Calculated properties

We ran r2SCAN+rVV10 on the etch step (*C)2(*CH)CH + HF(g) → (*C)2(*CH)CF + H2(g) (HF replacing H) on diamond(100)-(2×1), with one H on each dimer atom (1.01 nm² cell) (remark: charges from the smooth valence density) and found that its Bader charge of the reacting C atom at the transition state is 0.08 e and its Bader charge of the reacting F atom at the transition state is -0.73 e.
When the reaction H2O(g) + C2H5* → OH* + C2H6(g) (exchange with a surface group; the molecule's H atom bonds to the surface group's C atom, and the rest of the molecule stays on the surface) at a surface Ga atom on otherwise bare GaN(112̄0) (H adsorbed on a neighbouring N atom, 1.14 nm² slab cell) is calculated with r2SCAN+rVV10, the Bader charge of the reacting C atom at the transition state is -0.62 e, the Bader charge of the reacting O atom at the transition state is -1.21 e and the Bader charge of the reacting H atom at the transition state is 0.43 e.